First-principles data

[r2SCAN+U+rVV10] CuOsCl₆ [C2/m]: magnitude of the spin contribution to the copper magnetic moment in the presence of SOC = 0.59 μB, magnitude of the spin contribution to the osmium magnetic moment in the presence of SOC = 1.02 μB
[r2SCAN] Fe₂PtCu [Pmmn]: magnitude of the spin contribution to the iron magnetic moment in the presence of SOC = 3.00 μB, magnitude of the spin contribution to the platinum magnetic moment in the presence of SOC = 0.36 μB, total spin moment (SOC included) = 6.19 μB per formula unit
[r2SCAN] Rb₃PbCu₂F₉ [P3̄m1]: magnitude of the spin contribution to the copper magnetic moment in the presence of SOC = 0.74 μB, total spin moment (SOC included) = 1.99 μB per formula unit
[r2SCAN+rVV10] Rb₂NpSbTe₄ [P2/m]: magnitude of the spin contribution to the neptunium magnetic moment in the presence of SOC = 3.70 μB
[r2SCAN+rVV10] Rb₂KNpS₄ [P2/m]: magnitude of the spin contribution to the neptunium magnetic moment in the presence of SOC = 2.20 μB, magnitude of the spin contribution to the sulfur magnetic moment in the presence of SOC = 0.10 μB
[r2SCAN] Sr3UZr2N6 [C2/m]: magnitude of the spin contribution to the uranium magnetic moment in the presence of SOC = 0.81 μB
[r2SCAN] CrPd₆Bi [P4/mmm]: magnitude of the spin contribution to the chromium magnetic moment in the presence of SOC = 3.46 μB
[r2SCAN] CuSn(SO₄)₂ [P1̄]: magnitude of the spin contribution to the copper magnetic moment in the presence of SOC = 0.73 μB